crystal, system, functional, remark, isotropic ²⁹Si hyperfine coupling a [MHz], axial ²⁹Si hyperfine coupling b (A∥ = a + 2b) [MHz]
diamond cubic Si, "complex formed by a substitutional Al impurity and a substitutional Au impurity (Al_Si–Au_Si), charge -1, spin 1/2, about Cs symmetry, nucleus: Si with 3 Si at 2.32 to 2.37 Å and 1 Au at 2.40 Å, with the most spin, mean of 2 alike", HSE06, the isotropic part lacks core polarization, -93.1, -22.8